compound & system & functional & remark & net Mo GPC at 100 °C [atoms/nm²] \\
\hline
thermal (plasma-free) ALD of Mo on Mo(110), MoO$_{2}$I$_{2}$ + Zn(C$_{2}$H$_{5}$)$_{2}$ chemistry & doses: 10 Pa for 2 s then 100 Pa for 10 s, with 5 s purges & a mean-field microkinetic model on RPBE//rev-vdW-DF2 (worse than guessing on published processes) & this model missed its lab check; saturation is unsure, as dense layers rebuild the surface; no growth of Mo, with solid Mo2C favoured; that may be false, as this functional puts deposition too far uphill & 0.00 \\